{"compound": "Co2SiO4", "space_group": "Fddd", "method": "r²SCAN", "net magnetic moment [μB/atom]": 0.00}
{"compound": "cubic La2O7Tc2", "space_group": "#227", "method": "r²SCAN", "gain of the lowest order found, collinear or not, over the try's own [meV per magnetic atom]": 0.0, "gain of a non-collinear order with the crystal held [meV per magnetic atom]": 0.0, "gain of a non-collinear order over the lowest collinear one [meV per magnetic atom]": 0.0, "gain of a non-coplanar order over the lowest flat or collinear one [meV per magnetic atom]": 0.0, "lead of the lowest order, collinear or not, over parallel spins [meV per magnetic atom]": 71, "magnetisation with spins free to turn [T]": 0.00}
{"compound": "ZnWS4", "space_group": "I-4", "method": "DD-r2SCANH with spin-orbit coupling", "calculated band gap [eV]": 1.73}
{"compound": "monoclinic Au3F8", "space_group": "#14", "method": "r2SCAN+rVV10", "density [g/cm³]": 8.01, "energy above competing phases [meV/atom]": -20, "cohesive energy [eV/atom]": 2.82}
{"compound": "triclinic CoMoPt2", "space_group": "#2", "method": "r²SCAN", "volume [Å³/atom]": 14.1}
{"compound": "tetragonal O6RuSb2", "space_group": "#136", "method": "r²SCAN", "remark": "the magnetic order is undecided", "largest atomic moment [μB]": 0.14, "magnetisation [T]": 0.02, "size of the spin polarisation at Fermi level [%]": 86}
{"compound": "cubic KO6RuSrTi", "space_group": "#216", "method": "r2SCAN+U", "largest atomic moment [μB]": 1.42, "magnetisation [T]": 0.00, "size of the spin polarisation at Fermi level [%]": 0.00, "lead of parallel spins over the best other order [meV per magnetic atom]": -134.1}
{"compound": "cubic CaCr3O4", "space_group": "#223", "method": "r2SCAN+U", "formation energy [eV/atom]": -2.26}
{"compound": "triclinic Cu5InSe4", "space_group": "#1", "method": "r2SCAN+rVV10", "formation energy [eV/atom]": -0.24}
{"compound": "CoAu2Te5", "space_group": "P-1", "method": "r2SCAN+rVV10", "remark": "the magnetic order is undecided", "net magnetic moment [μB/atom]": 0.06}
{"compound": "rhombohedral BaO8Te2Tl2", "space_group": "#166", "method": "r²SCAN", "density [g/cm³]": 6.42, "energy above competing phases [meV/atom]": 100, "cohesive energy [eV/atom]": 3.92}
{"compound": "CrHfO5", "space_group": "P41212", "method": "r2SCAN+rVV10", "density [g/cm³]": 4.96, "energy above competing phases [meV/atom]": 29, "cohesive energy [eV/atom]": 6.12}